- Ba2SrAg2 (P4/mbm): rev-vdW-DF2 N(E) within ~0.4 eV of EF 0.785 states/eV per atom
- monoclinic AgInMg₂S₄ (Cm, monoclinic), neutral Mg monovacancy (V_Mg) (site 2 of 2), 32-atom supercell, referenced to the pure elements: r2SCAN+D3(BJ)-ATM (remark: doubtful: it includes the strain energy of another functional's geometry) E_f 5.3 eV
- trigonal Co₃Fe₃Ni₄ (P3m1, trigonal): rVV10 N(E) within ~0.4 eV of EF 1.188 states/eV per atom, DOS spin polarization near EF -32.54 %, maximum atom-resolved spin moment 2.268 Bohr magnetons
- hexagonal Mo₃Te₈V (P6̄m2, hexagonal), neutral vanadium-on-Te antisite defect (site 1 of 4), simulation box of 36 atoms: SOGGA (remark: doubtful: the moment doesn't fit the electron count, so bands are partly filled on this k-mesh) theoretical energy separation between the highest filled and lowest empty states 0.000 eV